Computed values

- BPSG with an atomic ratio B:P:Si = 3:2:14 (modeled as Si28B6P4O75), reaction P-O + H2 → P-H + H-O of one molecule with one P-O bond, at one 1.58 Å bond picked for a low transition state, with the attacked P bonded to 4 O, and the leaving O to 1 P and 1 Si at an angle of 122° to the bond, in the product: r²SCAN+rVV10 (remark: the glass is a bond-switching model) partial charge of the attacked phosphorus from Bader analysis 3.49 e, AIM charge on the departing oxygen atom -1.52 e, Bader charge q of the attacking H from the incoming molecule -0.49 e, transferred-H Bader charge 0.70 e